| formula | space group | case | method | remark | energy relative to the P3̄m1 ordering with 20% unlike pairs [meV per atom] |
|---|---|---|---|---|---|
| W₂Se₃Te | P3̄m1 | P-3m1 order with 5% unlike pairs | LDA | doubtful: it includes the strain energy of another functional's geometry | 0.348 |
| W₂SSe₃ | P6̄m2 | - | SCAN | doubtful: it includes the strain energy of another functional's geometry | 1.423 |